VCrRbCl6 (P-31c) by PET-OMat-S (machine-learned potential) → compression modulus 19 GPa
Ba2AlGeP (P21/m) by SG4 → compression modulus 23 GPa
Al4Ga4Sb5As3 (P3m1) by PET-OMat-S (machine-learned potential) → compression modulus 51 GPa
SnCs2Cl2At2 (I4/mmm) by GGA-PBEsol → compression modulus 15 GPa
Nb2WIrO8 (Imm2) by PET-OMat-S (machine-learned potential) → compression modulus 212 GPa
Lu4FeCd3 (P4/mmm) by r²SCAN → compression modulus 74 GPa
FeCr5 (Cmmm) by MEAM (force field) → compression modulus 192 GPa
Co3Pt5 (P4/mmm) by PET-OMat-S (machine-learned potential) → compression modulus 187 GPa
Ta2Pb (I4/mmm) by HSE → compression modulus 165 GPa
V2Si5C7 (R3m) by PET-OMat-S (machine-learned potential) → compression modulus 199 GPa
HgGeSe (P3m1) by rev-vdW-DF2 → compression modulus 19 GPa
Al4Sb3Se (Cmmm) by MACE-MPA-0 (machine-learned potential) → compression modulus 58 GPa